Simulation summary

Crystal; Symmetry; System; Functional; Strain at the best simple match to GaN(0001) [%]; Strain at the best match to GaN(0001) that keeps its symmetry [%]; Strain at the best simple match to GaN(0001) that keeps its symmetry [%]; Smallest cell that fits GaN(0001) within 2% [Å²]
aluminum hafnium nitride (Al2Hf5N3); R-3m; substrate: GaN(0001); r²SCAN; 0.2; 0.2; 0.2; 9